Simulation summary

DFT (r2SCAN) gives MgGa7 [Fm-3m] a mean atomic volume of 17.9 Å³ per atom.
DFT (r2SCAN) predicts that Ir₃CuZn₄ [I4/mmm] has a mean atomic volume of 13.3 Å³ per atom.